Simulation summary

With PBEsol on r2SCAN+rVV10 geometries, we obtain for a hexagonal wurtzite Al0.67Sc0.33N(0001) slab between the Ti-terminated (111) surfaces of two TiN electrodes shorted together (8 cation planes thick, ordered alloy with zigzag chains of the rarer cation, rock-salt TiN strained to fit the film, abrupt single-domain model, polarized from bottom to top, with one added H atom in the layer of cation plane 5 from the bottom, one per 55 Å², neutral cell) (remark: not checked against measurements; the electrode is strained by up to 5.6%) a formation energy of the added H (relative to H2 at 0 K, uncorrected) of 1.13 eV.
With rev-vdW-DF2//r2SCAN+rVV10, we obtain for the reaction Zr(OCH3)* + F* + CH3OH(g) → Zr(OCH3)2* + HF(g) at a top Zr atom (originally bonded to 6 F) on ZrF4 in amorphous form (1.39 nm² slab cell) (remark: not checked against measurements; one site of one small amorphous model) a reaction energy of the ligand's uptake of 0.17 eV.